We ran PET-OMAD-S (machine-learned potential) on rhombohedral Al7As4Sb3 (R3m, rhombohedral) ((0001) biaxial strain, ε_∥ = +1%, ε_⊥ = 0) and found that its elastic strain energy is 2.116 meV per atom and its average of the two in-plane principal stresses (tension taken as positive) is 1.311 GPa.
We ran MACE-MPA-0 (machine-learned potential) on orthorhombic LaYAl2O6 (Imm2, orthorhombic) (biaxial ε_∥ = +1.5%, (001) plane) and found that its elastic strain energy is 5.541 meV per atom and its average of the two in-plane principal stresses (tension taken as positive) is 5.307 GPa.
We ran GFN1-xTB (tight binding) on GaAl3As4 (Amm2) (-1.5% uniaxial strain along [100]) and found that its elastic strain energy is 1.268 meV per atom and its uniaxial stress σ (positive in tension) is -1.234 GPa.
When monoclinic Rb2Au2I5Cl (Cm, monoclinic) (biaxial ε_∥ = -3%, (100) plane) is calculated with PET-OMat-S (machine-learned potential), the elastic strain energy is 6.109 meV per atom and the average of the two in-plane principal stresses (tension taken as positive) is -0.837 GPa.
When monoclinic Pb7S5Te2 (C2/m, monoclinic) (uniaxially strained by +1.5% along [010]) is calculated with PBEsol, the elastic strain energy is 1.133 meV per atom and the uniaxial stress σ (positive in tension) is 0.870 GPa.
We ran PBEsol on TiSiC2 (P63mc) (-1.6% uniaxial strain along [0001]) and found that its elastic strain energy is 1.697 meV per atom and its uniaxial stress σ (positive in tension) is -2.549 GPa.
When 1T-hafnium disulphide (shear strain of +1.12% between the [1-100] and [11-20] directions) is calculated with PET-OMAD-S+D3(BJ) (machine-learned potential), the elastic strain energy is 0.442 meV per atom and the shear stress component is 0.636 GPa.
When orthorhombic LuCu6Al6 (Immm, orthorhombic) ((001) biaxial strain, ε_∥ = +1.6%, ε_⊥ = 0) is calculated with PET-OMat-S (machine-learned potential), the elastic strain energy is 5.774 meV per atom and the average of the two in-plane principal stresses (tension taken as positive) is 3.856 GPa.